We ran r²SCAN on HSE06 geometries on a H interstitial defect next to S on the As site in zincblende GaAs (space group F4̄3m) (charge state +1, total spin 1/2, approximate point group C3v) (remark: this charge is never the stable one) and found that its combined contribution of all arsenic atoms to the net spin magnetisation is 0.20 electrons, its combined contribution of all gallium atoms to the net spin magnetisation is 0.24 electrons, its combined contribution of all hydrogen atoms to the net spin magnetisation is 0.23 electrons and its combined contribution of all sulfur atoms to the net spin magnetisation is 0.32 electrons.